{"formula": "polar orthorhombic (Pca21) HfO2 with Ce on 6.25% of the cation sites", "case": "(001) film at -2% biaxial strain, one quasi-random Hf30Ce2O64 cell, single domain, axis 1 the long one and 3 along the polarization as counted from fluorite", "xc": "DFT-r2SCAN", "remark": "not checked against measurements", "piezoelectric constant e33 [C/m²]": -0.74, "piezoelectric constant e31 [C/m²]": -1.00, "piezoelectric constant e32 [C/m²]": -1.43, "piezoelectric constant e15 [C/m²]": -0.03, "piezoelectric constant e24 [C/m²]": 0.78}